Simulation summary

Task: estimate the r²SCAN+rVV10 result for Rb$_3$K$_3$SrI$_8$ (space group R-3m, rhombohedral).
Answer: average self-force constant of Rb 27 N/m, average self-force constant of K 26 N/m, average self-force constant of Sr 64 N/m and average self-force constant of I 30 N/m

Q: What does r²SCAN give for HfCrSi (space group Pnma)?
A: The average self-force constant of Hf is 189 N/m, the average self-force constant of Cr is 156 N/m and the average self-force constant of Si is 196 N/m.

Q: What does r²SCAN give for Zr$_2$FeNiSb$_2$ (space group R3m, rhombohedral)?
A: The average self-force constant of Zr is 188 N/m, the average self-force constant of Fe is 192 N/m, the average self-force constant of Ni is 131 N/m and the average self-force constant of Sb is 188 N/m.

Task: estimate the r²SCAN result for K5ScO4 (space group Pmmn).
Answer: average self-force constant of K 50 N/m, average self-force constant of Sc 332 N/m and average self-force constant of O 111 N/m

Q: What does r²SCAN give for Ba$_3$SrIrO$_6$ (space group R-3c, rhombohedral)?
A: The average self-force constant of Ba is 97 N/m, the average self-force constant of Sr is 160 N/m, the average self-force constant of Ir is 514 N/m and the average self-force constant of O is 125 N/m.

Task: estimate the r²SCAN+rVV10 result for C$_{10}$H$_8$MnO$_6$ (space group C2/c, monoclinic).
Answer: average self-force constant of Mn 156 N/m, average self-force constant of H 231 N/m, average self-force constant of C 797 N/m and average self-force constant of O 430 N/m

Task: estimate the r²SCAN result for strontium metaniobate (space group C2/m, monoclinic).
Answer: average self-force constant of Sr 111 N/m, average self-force constant of Nb 573 N/m and average self-force constant of O 227 N/m

Task: estimate the r²SCAN result for CuMg$_2$(AsO$_4$)$_2$ (space group P-1, triclinic).
Answer: average self-force constant of Cu 222 N/m, average self-force constant of Mg 169 N/m, average self-force constant of As 796 N/m and average self-force constant of O 282 N/m

Q: What does r²SCAN give for brannerite-type cadmium metavanadate?
A: The average self-force constant of Cd is 135 N/m, the average self-force constant of V is 585 N/m and the average self-force constant of O is 241 N/m.

Task: estimate the r²SCAN result for NiCr$_2$Se$_4$ (space group C2/m, monoclinic).
Answer: average self-force constant of Ni 75 N/m, average self-force constant of Cr 155 N/m and average self-force constant of Se 130 N/m

Task: estimate the r²SCAN result for BaGaAsO (space group P6$_3$mc, hexagonal).
Answer: average self-force constant of Ba 101 N/m, average self-force constant of Ga 175 N/m, average self-force constant of As 118 N/m and average self-force constant of O 147 N/m

Q: What does r²SCAN give for HfNi$_2$Si$_2$ (space group I4/mmm, tetragonal)?
A: The average self-force constant of Hf is 123 N/m, the average self-force constant of Ni is 176 N/m and the average self-force constant of Si is 236 N/m.

Task: estimate the r²SCAN+rVV10 result for orthorhombic Ba2ScAlSe5 (space group Cmc2_1, no. 36).
Answer: average self-force constant of Ba 75 N/m, average self-force constant of Sc 112 N/m, average self-force constant of Al 159 N/m and average self-force constant of Se 98 N/m

Q: What does r²SCAN+rVV10 give for Ca3SbP (space group Pnma)?
A: The average self-force constant of Ca is 72 N/m, the average self-force constant of Sb is 66 N/m and the average self-force constant of P is 119 N/m.

Task: estimate the r²SCAN result for AgAsO$_2$ (space group C2, monoclinic).
Answer: average self-force constant of Ag 66 N/m, average self-force constant of As 434 N/m and average self-force constant of O 215 N/m

Q: What does r²SCAN give for KPd$_2$F$_5$ (space group Pnma, orthorhombic)?
A: The average self-force constant of K is 27 N/m, the average self-force constant of Pd is 304 N/m and the average self-force constant of F is 115 N/m.

Q: What does r²SCAN give for CuIn$_5$S$_8$ (space group C2, monoclinic)?
A: The average self-force constant of Cu is 54 N/m, the average self-force constant of In is 157 N/m and the average self-force constant of S is 129 N/m.

Task: estimate the r²SCAN result for LiUO$_2$(BO$_3$) (space group P2$_1$/c, monoclinic).
Answer: average self-force constant of Li 53 N/m, average self-force constant of U 736 N/m, average self-force constant of B 599 N/m and average self-force constant of O 281 N/m

Q: What does r²SCAN+U give for chromium(III) tetraphosphate (space group P2$_1$/c, monoclinic)?
A: The average self-force constant of Cr is 379 N/m, the average self-force constant of P is 1025 N/m and the average self-force constant of O is 400 N/m.

Task: estimate the r²SCAN+U result for Bi$_2$CoMnO$_6$ (space group C2/c, monoclinic).
Answer: average self-force constant of Bi 176 N/m, average self-force constant of Co 162 N/m, average self-force constant of Mn 419 N/m and average self-force constant of O 163 N/m

Task: estimate the r²SCAN result for CuAl5Se8 (space group F-43m).
Answer: average self-force constant of Cu 70 N/m, average self-force constant of Al 125 N/m and average self-force constant of Se 138 N/m

Task: estimate the r²SCAN result for CaB2S4 (space group Pbcn).
Answer: average self-force constant of Ca 50 N/m, average self-force constant of B 315 N/m and average self-force constant of S 207 N/m

Q: What does r²SCAN give for ordered Ba$_{0.25}$Sr$_{0.75}$F$_2$ (space group Pm-3m, cubic)?
A: The average self-force constant of Ba is 143 N/m, the average self-force constant of Sr is 122 N/m and the average self-force constant of F is 69 N/m.

Q: What does r²SCAN give for pyrite-type platinum pernitride?
A: The average self-force constant of Pt is 632 N/m and the average self-force constant of N is 430 N/m.